When GaSb (F-43m) with C on 1.56% of the Ga sites (2.7×10²⁰ cm⁻³) (periodic array of neutral dopants, at the undoped r2SCAN+rVV10 lattice, no spin-orbit coupling) is calculated with LAK on r2SCAN geometries (remark: not checked against measurements), the Ec(L) − E_CBM in the undoped host is 0.129 eV and the height of the valley at 0.81 of the Γ-to-X distance above the bottom of the conduction band in the pure host is 0.464 eV. We ran r2SCAN+rVV10 on an S atom (bonded to C and S, and to Cu of the surface; one of 2 alike) of intact adsorbed Me2S2 on clean Cu(111) (θ = 1.14 nm⁻²) (remark: at best metastable, as a reacted form is lower) and found that its r(S-C) is 1.82 angstrom, its length of the S–S bond is 2.10 angstrom, its interatomic distance of the S-Cu bond (adsorbate to substrate) is 2.31 angstrom and its height above the topmost non-hydrogen atom of the adsorbate-free surface is 2.4 angstrom. When zirconium diffusion along the CSL heterointerface of Cu(111) and β-phase Si3N4(0001) (commensurate 9:1 interface supercell, rotated 0°, Si3N4 strained -0.3%/-0.3%) is calculated with r²SCAN (remark: this method missed its lab check; an idealized interface; may depend on the cell's width), the energy of the Zr–vacancy complex on Cu sites above the most stable Zr configuration there is 0.00 eV. We ran rev-vdW-DF2 on CH3CHCHC(CH3)O on Al/Cu-terminated η2-CuAl(001) (axis setting b < c < a) (remark: this method missed its lab check) and found that its surface binding energy of the adsorbate, Eb (negative if bound) is -2.83 eV and its E_form (ref. CH4(g), H2O(g), H2(g)) is 2.57 eV. We ran harmonic transition-state theory on RPBE//rev-vdW-DF2 on SiH3SiH2* → SiH3* + SiH2* on HfSi(210) (Si-term., b < c < a) (remark: an adsorbate has partly split) and found that its log₁₀ of the forward rate constant kf (s⁻¹) at 200 °C is 5.0, its log₁₀ of the forward rate constant kf (s⁻¹) at 300 °C is 6.4 and its log₁₀ of the forward rate constant kf (s⁻¹) at 400 °C is 7.4. We ran HSE06 on a Ga dangling bond (backed by three N) with Si in place of the Ga near the interface of SiO2 on GaN(1-100) (0.6 Å into the GaN from interface 1) (remark: one site in one model; this method missed its lab check) and found that its isotropic 29Si hyperfine splitting constant of the atom bearing the most spin density, in the +1 charge state is -924.1 MHz. When a C atom (in C5H9N2, which has no bond to the surface; bonded to H and 2 N) of reacted 1,3-dimethylimidazol-2-ylidene (turned into C5H9N2 (with H from the slab, with no bond to the surface)) on amorphous SiO2 slab with 2.1 –OSiMe3/nm² and 2.1 OH/nm² on its surface (θ = 0.69 nm⁻²) is calculated with PBEsol ΔSCF on r2SCAN+rVV10 geometries (remark: its lab check passed, but had no case like this; one small patch, and a learned potential made the glass; the surface is metastable, as it has a lower form; other products may be lower), the BE(C 1s) relative to E_vac of the surface prior to adsorption (single-line experimental calibration) is 292.20 eV. We ran r2SCAN+rVV10//rev-vdW-DF2 on the decomposition of surface-bound CH2CH(CH2)O to surface-bound CH2CH(CH)O and hydrogen adatom on Pt(111) (remark: not checked against measurements) and found that its reaction energy for separately adsorbed reactants and products is 0.45 eV. We ran r2SCAN+rVV10 on a slab of Pca2_1 Hf0.5Zr0.5O2(111) in contact on both sides with the (111) surface of short-circuited iridium electrodes (6 cation planes thick, ordered alloy, fcc Ir strained to fit the film, abrupt single-domain model, polarization counted from cubic fluorite, with 1/2 O removed and 1/2 F added for each outermost cation at its top interface, polarized toward the top interface, at the interface that the polarization points toward) (remark: not checked against measurements) and found that its largest outward offset of the film's O from its terminal cation layer is 0.73 angstrom. When the elementary step Si2H6* → SiH3SiH2* + H* on the Co/Si-terminated CoSi(100) surface precovered by 0.6 iPr-dad nm⁻² (1.56 nm² cell, iPr-dad: 1,4-diisopropyl-1,4-diazabutadiene) is calculated with RPBE//rev-vdW-DF2 (remark: not checked against measurements; it may split as it lands), the reaction energy for separately adsorbed reactants and products is -0.44 eV. We ran HSE06 on r2SCAN geometries on an O atom (bonded to 4 Zn; 3.41 Å from the defect) at interstitial H (charge +1; as a hydroxyl; nearest metals Zn at 2.4 Å, Zn at 2.4 Å, Zn at 2.6 Å, Zn at 2.6 Å and In at 2.7 Å) in amorphous indium zinc oxide with an atomic In:Zn ratio of 1:5 (remark: such values missed their lab check; a learned potential made the glass; the sign means little, as η is near 1) and found that its ¹⁷O quadrupolar coupling constant C_Q is -1.63 MHz. When Cl interstitial defect in amorphous InGaZnO4, cooling rate = 3 K/ps (at a site where it rests at charge -1 as a chloride ion, with Cl bonded to Ga at 2.43 Å, In at 2.60 Å, Zn at 2.71 Å, Fermi level at the conduction band minimum, against ½Cl2) is calculated with HISS (remark: a learned potential made the glass; not checked against measurements; one site in one model; includes a lasting rearrangement of the glass), the formation energy in charge state -1 is -1.32 eV. We ran HSE06 on r2SCAN geometries on a Ga atom (bonded to 4 O at 1.80 to 1.88 Å) (the higher in coupling of 2 such) in amorphous indium gallium oxide with an atomic In:Ga ratio of 1:5 (quenched sample no. 4, free of defects) (remark: such values missed their lab check; a learned potential made the glass) and found that its ⁷¹Ga NMR quadrupolar coupling parameter C_Q is 25.7 MHz. When Ni_Zr in m-ZrO2 (charge 0, spin 1, about C1 symmetry, nucleus: O with 1 Ni at 2.18 Å and 2 Zr at 2.25 to 2.28 Å, 2.18 Å from the atom with the most spin) is calculated with HSE06 (remark: a lower, rearranged state exists), the ¹⁷O HFC principal value Aii (lowest in magnitude) is 10.2 MHz, the ¹⁷O principal hyperfine coupling constant (middle by magnitude) is 26.0 MHz, the largest-magnitude principal value of the ¹⁷O hyperfine tensor is -173 MHz and the core-polarisation term of the isotropic ¹⁷O HFCC is 60.2 MHz. When a freestanding 4.06-nm-thick (110)-oriented thin film of AlSc (space group #221) (17-layer slab at 300 K, current in the [1-10] direction) is calculated with RPBE on rescaled r2SCAN geometries (remark: not checked against measurements), the ballistic conductance normalised to width is 19.0 G₀/nm, the G_ballistic/A is 0.358 ×10¹⁵ S/m², the ballistic conductance per area normalized to the bulk value is 0.924 and the conductivity relative to bulk at the same constant relaxation time is 0.772. When a Zn atom (bonded to 4 O; 2.55 Å from the defect) at interstitial H (charge -1; as a hydroxyl; nearest metals Zn at 2.5 Å, In at 2.5 Å, Zn at 2.5 Å, Zn at 2.6 Å and In at 2.7 Å) in amorphous mixed oxide of indium, gallium and zinc in the atomic proportions 2:1:3 is calculated with HSE06 on r2SCAN geometries (remark: such values missed their lab check; a learned potential made the glass; it may ionize in a larger cell; metals trap two of the electrons, and in HSE06 such forms are almost never as stable as charge +1), the QCC C_Q for Zn-67 is 16.3 MHz.